Calculated properties

crystal, method, remark, result
glassy Sn–Se (6 at.% Sn and 94 at.% Se), r2SCAN+rVV10, a learned potential made the glass, mean Born effective charge of selenium -0.18 e; mean Born effective charge of tin 2.78 e
amorphous Al45Si35Ti13Ba7 oxide, r2SCAN+rVV10, a learned potential made the glass, mean Born effective charge of aluminum 2.78 e; mean Born effective charge of barium 2.69 e; mean Born effective charge of oxygen -1.80 e; mean Born effective charge of silicon 3.24 e; mean Born effective charge of titanium 3.91 e